Calculations on Rh5AgIn4 in P4/mmm with r2SCAN yield a volume of 16.3 Å³ per atom. Calculations on neutral interstitial Mg in MgSc2RuC in P4/mmm (30-atom supercell, referenced to the pure elements) with r2SCAN+SOC (remark: doubtful: it includes the strain energy of another functional's geometry) yield a defect formation energy of 6.13 eV. With r2SCAN, we obtain for the (100) In2AlN2As surface in Imm2 (d_slab = 9.2 Å) a mean NN distance of 2.041 Å, a distance between the top and bottom atomic planes of the slab of 8.453 Å and a minimum nearest-neighbour distance of 1.784 Å. Calculations on the (11-20) Co2NiAl3 surface in P3m1 (d_slab = 8.1 Å) with HSE06 yield a mean density of states in a window of roughly ±0.2 eV centred on EF of 0.294 states/eV per atom, a DOS spin polarization near EF of 22.97 % and a largest atomic spin magnetic moment of 2.013 μ_B. With r2SCAN, we obtain for a neutral Pb monovacancy in Cs2Pb2STe2 in C2/m (28-atom simulation cell) a largest atomic shift in the host crystal of 0.416 Å. Calculations on the (100) surface of AgSn in I4/m (10.6 Å film) with r2SCAN yield a mean NN distance of 2.881 Å, a distance between the top and bottom atomic planes of the slab of 9.273 Å and a minimum nearest-neighbour distance of 2.828 Å. With PBEsol, we obtain for Ag2IrF6 in P-31m a mean density of states in a window of roughly ±0.4 eV centred on EF of 0.616 states/eV per atom, a DOS spin polarization near EF of -46.61 % and a largest atomic spin magnetic moment of 0.522 μ_B. With HSEsol, we obtain for the (110) surface of CoPtNi2 in P4mm (7.4 Å film) a calculated band gap of 0.00 eV. With LDA, we obtain for In replacing Al (site 1 of 4) in AgAl7 in R-3m (1 in every 28 substituted) a mean density of states in a window of roughly ±0.4 eV centred on EF of 0.357 states/eV per atom. Calculations on a neutral Se monovacancy (site 2 of 2) in Sr5SSe4 in I4/mmm (30-atom supercell, referenced to the pure elements) with MACE-MPA-0+D3(BJ) (machine-learned potential) yield a defect formation energy of 5.01 eV. With HSE06, we obtain for Cu replacing Sn in Ag2SnSiTe4 in Fmm2 (1 in every 4 substituted) a calculated largest eigenvalue gap in the neighborhood of the Fermi level of 0.609 eV and a calculated gap between the highest occupied and lowest unoccupied levels of 0.000 eV. With PET-OMat-S (machine-learned potential), we obtain for MgLaCu2Al in I-4m2 a bulk modulus B of 67 GPa. With r2SCAN, we obtain for the (100) V8Mo3 surface in C2/m (d_slab = 10.7 Å) a work function of 3.63 eV. With PET-MAD-S 1.6 (machine-learned potential), we obtain for Ra2LuMoO6 in Fm-3m a lowest zone-center optical phonon frequency (negative if imaginary) of 98.27 cm-1. With r2SCAN+D3(BJ)-ATM, we obtain for the (010) La5PAs4 surface in Immm (d_slab = 12.2 Å) an ionization energy of 3.79 eV. Calculations on a neutral Sc monovacancy in ScPt2Ag in I4/mmm (32-atom supercell, referenced to the pure elements) with r2SCAN yield a defect formation energy of 4.46 eV.